formula  symmetry  case  theory  remark  result  lab value
Ti5FeGe2  Cmcm  -  PBEsol  -  density ρ 6.03 g cm⁻³; DOS at the Fermi level 1.31 per eV per atom  -
UAsN  P4/nmm  -  r2SCAN  the magnetic order is undecided  total magnetic moment per atom 0.60 μ_B/atom  -
Rb2SmTiSe4  R-3m  -  HSE06  4f levels left out  theoretical band gap 2.18 eV  -
Ba4CeMn3O12  R-3m  -  r2SCAN  -  maximum local magnetic moment 2.42 Bohr magnetons; magnetisation μ0M 0.00 T; lowest energy among non-FM spin configurations, referenced to FM -46 meV per magnetic atom  -
SrZr2SnS6  Pmc21  -  r2SCAN  -  total magnetic moment per atom 0.00 μ_B/atom  -
Y2NiIr  Pmc21  no spin  r2SCAN  -  mean atomic volume 20.9 Å³/atom  -
Rb5Sc3Mo2Se10  C2/m  -  HSE06  -  theoretical lowest direct bandgap 2.04 eV  -
Ba2Cr3RuAs4  C2/m  -  r2SCAN  -  ΔEf -0.72 eV per atom  -
KSbCl6  Fm-3m  -  r2SCAN+rVV10  -  mean atomic volume 40.8 Å³/atom  -
CdB2O4  I-4  -  r2SCAN  -  ΔEf -2.21 eV per atom  -
NaRh6GeAs3  P-6m2  -  r2SCAN  -  density ρ 9.30 g cm⁻³; E_coh per atom 4.78 eV per atom; DOS at the Fermi level 0.413 per eV per atom  -
HfVP  Pnma  -  r2SCAN  -  bulk modulus K 195 GPa  -
MgZnTe2  I-42d  -  r2SCAN  -  mean atomic volume 31.1 Å³/atom  -
CoHf2SbTe2  R3m  -  r2SCAN+rVV10  -  density ρ 8.66 g cm⁻³; decomposition energy (negative if stable) 63 meV/atom; E_coh per atom 5.14 eV per atom  -
Li2MnSiO4  P1  -  r2SCAN+U  -  total magnetic moment per atom 0.00 μ_B/atom  -
LiGa2BrCl6  Cc  -  r2SCAN+rVV10  -  bulk modulus K 8 GPa  -
Ra2SiS4  Pnma  -  r2SCANh  -  mean atomic volume 30.2 Å³/atom  -
FeVMoO7  P-1  -  r2SCAN+U  -  density ρ 3.63 g cm⁻³  -
CsAuC2  P4/mmm  -  r2SCAN+rVV10  -  bulk modulus K 35 GPa  -
LiOH  P4/nmm  -  rev-vdW-DF2  -  density ρ 1.47 g cm⁻³; decomposition energy (negative if stable) -64 meV/atom  density = 1.45 g/cm³ (298 K)
MnFe3O5  Cmcm  -  r2SCAN+U+rVV10  -  total magnetic moment per atom 0.11 μ_B/atom  -
NiTaO4  P2  -  r2SCAN  -  mean atomic volume 10.3 Å³/atom  -
Li9Ta3N8  P-3m1  -  r2SCAN  -  density ρ 6.50 g cm⁻³; decomposition energy (negative if stable) 86 meV/atom; E_coh per atom 4.83 eV per atom  -
Li2FeSi5O12  C2  -  r2SCAN  -  mean atomic volume 9.9 Å³/atom  -